Ru2Al3 in I4/mmm, C bound to the Ru vacancy by DFT-r2SCAN (remark: not checked against measurements) => log10 of the vacancy-to-host-atom ratio at which half of the carbon is trapped at 100 °C -8.8, log10 of the vacancy-to-host-atom ratio at which half of the carbon is trapped at 400 °C -5.1, log10 of the vacancy-to-host-atom ratio at which half of the carbon is trapped at 800 °C -3.4
VSi2 in P6_222, C bound to the Si vacancy by PBEsol on rescaled r2SCAN geometries (remark: not checked against measurements) => log10 of the vacancy-to-host-atom ratio at which half of the carbon is trapped at 100 °C -28.1, log10 of the vacancy-to-host-atom ratio at which half of the carbon is trapped at 400 °C -16.3, log10 of the vacancy-to-host-atom ratio at which half of the carbon is trapped at 800 °C -10.8
IrO2 in P4_2/mnm, C bound to the Ir vacancy by RPBE on rescaled r2SCAN geometries (remark: not checked against measurements) => log10 of the vacancy-to-host-atom ratio at which half of the carbon is trapped at 100 °C -55.3, log10 of the vacancy-to-host-atom ratio at which half of the carbon is trapped at 400 °C -30.8, log10 of the vacancy-to-host-atom ratio at which half of the carbon is trapped at 800 °C -19.4
NiSi2 in Fm-3m, C bound to the Si vacancy by DFT-r2SCAN (remark: not checked against measurements) => log10 of the vacancy-to-host-atom ratio at which half of the carbon is trapped at 100 °C -9.2, log10 of the vacancy-to-host-atom ratio at which half of the carbon is trapped at 400 °C -5.0, log10 of the vacancy-to-host-atom ratio at which half of the carbon is trapped at 800 °C -3.0
TiB2 in P6/mmm, C bound to the B vacancy by RPBE on rescaled r2SCAN geometries (remark: not checked against measurements) => log10 of the vacancy-to-host-atom ratio at which half of the carbon is trapped at 100 °C -102.4, log10 of the vacancy-to-host-atom ratio at which half of the carbon is trapped at 400 °C -56.5, log10 of the vacancy-to-host-atom ratio at which half of the carbon is trapped at 800 °C -35.2